Simulation summary

1. orthorhombic La4Y2SbP3 (Amm2, no. 38): vdW-DF-cx density of states within about 0.4 eV of the Fermi level 0.794 states/eV per atom
2. orthorhombic RuNiSi(001) surface (Pnma, no. 62), 10.4 Å thick layer: r2SCAN+rVV10 work function 4.81 eV
3. tetragonal ordered In0.8Ga0.2P(100) surface (I-4, no. 82), 13.7 Å thick layer: HSE06 hybrid DFT mean distance to the nearest neighbour 2.466 Å, distance between the film's outermost nuclei 13.24 Å, shortest distance between two atoms 2.281 Å
4. tetragonal Ag2UF8 (I4/mmm, no. 139): LDA+U+SOC volume 14.7 Å³/atom